DFT results

compound; theory; result
TaC–HfO2–SiO2 trilayer (HfO2 thickness 1.8 nm, SiO2 thickness 0.5 nm, cap-plane Sr count 1, O-plane N count 1); our DFT code (r²SCAN); "VT 0.220 V; log10 gate leakage -2.33 A/cm²; effective work function 4.41 eV"
BAs grown in a hydrogen ambient (10^−3 bar, 900 °C, anion share 0.15) with Be at a doping level of 10^16.3 cm⁻³ and given a post-growth anneal at 900 °C; VASP (PBEsol with hybrid band edges); "log₁₀ of the free-hole density nh in cm⁻³ 16.29; supersaturation (μ − μ_sat) -1.13 eV"